With r²SCAN+SOC, we obtain for LaOH [No. 70] (at 9 GPa) a cell volume per atom of 16.0 A^3/atom.